Calculated properties

amorphous Al₂O₃ surface bearing 7.2 OH groups per nm², reaction O-H* + MoCl5 → O-MoCl4* + HCl at a full inhibitor layer of butyltrihydroxysilane (bound by Si(nBu)(OH)3 + OH* → SiC4H11O3* + H2O; 3.6 per nm²), less one molecule per cell,, in-plane cell area 1.11 nm², pressure of the gas 10 Pa; transition-state theory on rev-vdW-DF2//r2SCAN+rVV10 (remark: not checked against measurements; an unconfirmed saddle; one patch of a glass that a learned potential made; the reference layer relaxed to a lower form; the slab has a lower form; with estimated vibrations); Arrhenius activation energy Ea with the adsorbed state as initial state, T = 400 °C 0.24 eV; log10 of the forward rate constant from the adsorbed state (s⁻¹) at 400 °C 11.4; log10 of the reaction probability per impingement at T = 400 °C 0.0
bare TiN(100), reaction [C2H3O2]* + RuCp2 → C5H5* + [C2H3O2]Ru(C5H5)* (RuCp2 = bis(cyclopentadienyl)ruthenium) at a full inhibitor layer of acetic acid (bound by AcOH → C2H3O2* + ½ H2; 5.6 per nm²), 1.78 nm² cell, gas at 10 Pa; transition-state theory on optB88-vdW//r2SCAN+rVV10 (remark: not checked against measurements; from a constrained structure, not a true saddle; with estimated vibrations); Arrhenius activation energy Ea with the adsorbed state as initial state, T = 250 °C 3.93 eV; log10 of the forward rate constant from the adsorbed state (s⁻¹) at 250 °C -25.1; log10 of the reaction probability per impingement at T = 250 °C -36.4